First-principles data

[r2SCAN+rVV10 with HSE06 band edges] TiN(100)/RbI(100) stack (remark: this method failed a lab check: a barrier's change between two metals on one substrate): electron barrier = 1.17 eV, hole barrier = 3.43 eV